Calculated properties

compound & case & theory & distance between the Pt and C atoms whose bond is broken in the reaction [Å] & platinum-carbon bond order from Mayer analysis for the bond that the reaction breaks & distance between the H and O atoms whose bond is broken in the reaction [Å] & hydrogen-oxygen bond order from Mayer analysis for the bond that the reaction breaks & distance between the Pt and O atoms that become bonded in the reaction [Å] & Pt-O MBO (bond formed on reaction) \\
\hline
the reactant complex of the gas-phase protolysis Pt(CH3)2Cp(OH) + H2O → Pt(CH3)Cp(OH)2 + CH4 & singlet & ωB97X-D3(BJ) & 2.05 & 0.92 & 0.99 & 0.96 & 3.67 & 0.03 \\